| formula | system | theory | remark | N-centred 2p character of the orbital holding the additional electron in the fragmented anion [%] | O-centred 2p character of the orbital holding the additional electron in the fragmented anion [%] | C-centred 2p character of the orbital holding the additional electron in the fragmented anion [%] | contribution from outside the free atoms' occupied shells to the added electron's orbital in the fragmented anion [%] | √⟨r²⟩ for the orbital holding the added electron in the fragmented anion [Å] |
|---|---|---|---|---|---|---|---|---|
| gaseous Co(CO)(NO)(thf) | name: carbonyl(nitrosyl)(tetrahydrofuran)cobalt | ωB97M-V//ωB97X-D3(BJ) | spin-contaminated | 50 | 38 | 7 | 5 | 1.8 |